Simulation summary

With r²SCAN+rVV10, we obtain for Cs3NbSe4 (space group Pnma) a nearest-neighbour bond length d(Nb–Se) of 2.40 Å and a nearest-neighbour bond length d(Cs–Se) of 3.53 Å.

Calculations on olivine-type LiCdPO4 with r²SCAN shifted to the HSE06 gap yield a n (E ∥ a, λ = 589 nm) of 1.70, a refractive index along the b axis at 589 nm of 1.69 and a refractive index nc at 589 nm of 1.69.

Calculations on Eu(OH)Br·2H2O (space group P4/nmm) with r²SCAN+rVV10 yield a nearest-neighbour bond length d(O–H) of 0.96 Å, a nearest-neighbour bond length d(Eu–O) of 2.63 Å and a nearest-neighbour bond length d(Eu–Br) of 3.17 Å.

Calculations on GdMnSi (space group P4/nmm) with DFT (r2SCAN) yield a main component Vzz of the EFG tensor at Gd of -2.88 ×10²¹ V/m², an EFG asymmetry parameter η at the Gd site of 0.41, a magnitude of CQ(Gd) of 88.3 MHz, a frequency of the uppermost Gd NQR line of 45.4 MHz, a main component Vzz of the EFG tensor at Mn of -1.24 ×10²¹ V/m² and an EFG asymmetry parameter η at the Mn site of 0.00.